DFT results

With r²SCAN, we obtain for NiRh2Sn4 (space group C2/m) a nearest neighbours (Ni–Sn) of 2.62 Å and a nearest neighbours (Rh–Sn) of 2.63 Å.

With r²SCAN+rVV10 shifted to the HSE06 gap, we obtain for CsAg3SeS (space group P3m1) an onset of direct absorption at 1 per μm of 3.15 eV, a computed onset above band gap of 0.42 eV, an onset of direct absorption at 10 per μm of 3.44 eV, a direct absorption at 589 nm of 0.00 per μm and an efficiency of an ideal solar cell 0.5 μm thick by direct absorption of 2.6 %.

With r²SCAN, we obtain for EuPtCd (space group Pnma) a site moments (Eu) of 6.76 μB and a site moments (Pt) of -0.06 μB.

Calculations on CrPt5 (space group P-62m) with r²SCAN yield a net magnetic moment of 0.00 μB/atom.

Calculations on CoSi (space group C2/m) with r²SCAN (remark: metallic, and in good metals electrons carry most of the heat) yield a bulk over shear modulus of 1.92, a longitudinal sound speed of 7.59 km/s, a transverse sound speed of 4.21 km/s, a mean sound speed of 4.69 km/s, a Debye temperature of 636 K and a minimum lattice thermal conductivity of 1.8 W/(m K). Experiment gives CoSi (P213) a Debye temperature of 510 K (calorimetric).

Calculations on Cs4RbReO6 (space group C2/m) with r²SCAN yield a formation energy of -1.76 eV/atom.

With r²SCAN, we obtain for LiBaGdO3 (space group Cmcm) an elastic constant (C11) of 213 GPa, an elastic constant (C12) of 50.7 GPa, an elastic constant (C13) of 59.4 GPa, an elastic constant (C22) of 142 GPa, an elastic constant (C23) of 55.3 GPa and an elastic constant (C33) of 181 GPa.

With r²SCAN, we obtain for Ta3Al (space group Cmcm) a states at Fermi level with spin-orbit coupling of 0.44 per eV per atom and a cohesive energy with spin-orbit coupling of 6.73 eV/atom.